Calculated properties

formula, space group, theory, m_L(V) with spins along the a direction [Bohr magnetons], V orbital magnetic moment (spin quantization axis along b) [Bohr magnetons]
Ga3Mn3V2, Immm, r2SCAN + SOC, -0.019, -0.020